{"formula": "Al(111) (clean surface)", "case": "intact adsorbed CO, at a coverage of 0.91/nm²", "xc": "r²SCAN on r²SCAN+rVV10 geometries", "WF after adsorption [eV]": 4.19}
{"formula": "Ir(111) (clean surface)", "case": "reacted BCl3 (split into BCl2 (on Ir) and Cl (on Ir)), at a coverage of 0.98/nm²", "xc": "r²SCAN on r²SCAN+rVV10 geometries", "remark": "other products may be lower", "WF after adsorption [eV]": 5.30}
{"formula": "bare (100) face of TiN", "case": "adsorbed product of the step HfCp(NMe2)3 → Hf(C5H5)(NMe2)2* + NMe2*, at a coverage of 0.86/nm²", "xc": "r²SCAN on r²SCAN+rVV10 geometries", "remark": "the program warned about the relaxation's electronic state; the product may have lower forms", "WF after adsorption [eV]": 2.36}
{"formula": "bare (110) face of NiAl", "case": "reacted CO2 (split into O (on Al and Ni) and CO (on Ni)), at a coverage of 1.08/nm²", "xc": "r²SCAN on r²SCAN+rVV10 geometries", "remark": "other products may be lower", "WF after adsorption [eV]": 4.98}
{"formula": "bare RuAl(110)", "case": "intact adsorbed thiophene, coverage 1.00 per nm²", "xc": "r²SCAN on r²SCAN+rVV10 geometries", "remark": "at best metastable, as a reacted form is lower", "WF after adsorption [eV]": 4.08}
{"formula": "adsorbate-free CoSi2(111) cut to expose an intact Si-Co-Si sandwich layer", "case": "intact adsorbed H2S, at a coverage of 0.91/nm²", "xc": "r²SCAN on r²SCAN+rVV10 geometries", "remark": "at best metastable, as a reacted form is lower", "WF after adsorption [eV]": 4.71}
{"formula": "bare Mo(110)", "case": "intact adsorbed HexSH, coverage 0.89 per nm²", "xc": "r²SCAN on r²SCAN+rVV10 geometries", "remark": "at best metastable, as a reacted form is lower", "WF after adsorption [eV]": 3.45}
{"formula": "bare Co(0001)", "case": "reacted MoO2Cl2 (split into ClMoO2 (on Co) and Cl (on Co)), coverage 1.19 per nm²", "xc": "r²SCAN on r²SCAN+rVV10 geometries", "remark": "other products may be lower", "WF after adsorption [eV]": 5.17}
{"formula": "clean NiSi(010) (Pnma setting, b the shortest axis)", "case": "intact adsorbed SiH(NMe2)3, at a coverage of 0.89/nm²", "xc": "r²SCAN on r²SCAN+rVV10 geometries", "remark": "the thin slab distorts; the surface is metastable, as it has a lower form; at best metastable, as a reacted form is lower", "WF after adsorption [eV]": 3.33}
{"formula": "bare Ru(0001)", "case": "intact adsorbed NH, coverage 0.99 per nm²", "xc": "r²SCAN on r²SCAN+rVV10 geometries", "WF after adsorption [eV]": 4.76}
{"formula": "W(110) (clean surface)", "case": "reacted TaCl5 (split into Cl4Ta (on W) and Cl (on W)), at a coverage of 0.88/nm²", "xc": "r²SCAN on r²SCAN+rVV10 geometries", "remark": "other products may be lower", "WF after adsorption [eV]": 4.77}
{"formula": "clean (001)-oriented C54 TiSi2 surface", "case": "intact adsorbed AsH3, at a coverage of 0.64/nm²", "xc": "r²SCAN on r²SCAN+rVV10 geometries", "remark": "the thin slab distorts; the surface is metastable, as it has a lower form; at best metastable, as a reacted form is lower", "WF after adsorption [eV]": 3.52}
{"formula": "Rh(111) (clean surface)", "case": "intact adsorbed AsH3, at a coverage of 1.01/nm²", "xc": "r²SCAN on r²SCAN+rVV10 geometries", "remark": "at best metastable, as a reacted form is lower", "WF after adsorption [eV]": 4.45}